Simulation summary

Formula & Theory & Remark & Barrier along the proposed path, relative to the adsorbed reactant [eV] & Barrier along the proposed path, relative to the gas-phase reactant [eV] \\
\hline
Al(CH3)2Cl* → Al(CH3)2* + Cl* on Mo(321) & r2SCAN+rVV10//rev-vdW-DF2 & the same calculation in rev-vdW-DF2 missed its lab check; it probably has a faster way to split; no saddle, as the path falls straight to the products; the top lies below the separated reactants or products & -0.10 & -3.23 \\